When the TaPd(100) surface (space group P4/nmm) (4.9 Å slab) is calculated with r2SCAN+SOC, the work function is 4.14 eV. When Cu2Sb3 (space group R-3c) is calculated with r2SCAN (remark: doubtful: it includes the strain energy of another functional's geometry), the formation energy is 0.10 eV per atom.